Simulation summary

Be2SnPbPAs3 (space group P1) was studied in PBEsol+D3(BJ) (remark: doubtful: it includes the strain energy of another functional's geometry), where its energy relative to the composition-weighted average of Be2Sn2PAs3 and Be2Pb2PAs3 in their C2 forms equals 0.808 meV per atom.